Computed values

Task: estimate the DFT (PBEsol) result for Sn3SeTe2 (space group P-3m1) (P-3m1-type order, 33% pairs of dissimilar atoms).
Answer: volume 29.2 Å³ per atom

Q: What does DFT (PBEsol) give for Cu2HgSnSSe3 (space group Cm) (-0.5% uniaxial strain along [001])?
A: The volume is 23.3 Å³ per atom.

Q: What does DFT (r2SCAN) give for hexagonal Ni3In (8 GPa)?
A: The change in volume is -4.176 %.

Task: estimate the PET-OMAD-S (machine-learned potential) result for Hf3NbCN2 (space group Imm2).
Answer: lowest optical phonon at the zone centre (negative if imaginary) 132.0 cm⁻¹